Calculated properties

Within r2SCAN on r2SCAN+rVV10 geometries, a surface Ga atom (bonded to 3 N, and to O of the adsorbate; level with the adsorbate-free surface's top heavy atom; Ga-N 1.85 to 1.96 Å, Ga-adsorbate O 1.90 Å) beside reacted acetylacetone (enol) (split into C5H7O2 (on Ga) and H (on N)) on pristine GaN (10-10) facet (adsorbed at a surface density of 1.01 × 10¹⁴ per cm²) (remark: other products may be lower) is found to have a ground-state q_Bader(Ga) of 1.70 e and a final-state Bader charge of Ga, including the core-hole charge of 2.04 e. Within hybrid DFT (HSE06), a Si dangling bond (backed by three C) near the interface of Al2O3 on 4H-SiC(0001) (0.8 Å into the 4H-SiC from interface 1, the Si face, (0001), of 4H-SiC against Al2O3, total charge +1, reaction: Si-H → bare Si + H in a nearby bond) (remark: one path at one site in one model; this method missed its lab check) is found to have an energy of the transition state relative to the neutral passivated site alone and a hole at the valence edge of 4H-SiC of 2.30 eV.